First-principles data

ordered KSn2Se0.5S3.5 [No. 1] by HSE06 → longest K bond length in the first coordination shell 4.069 Å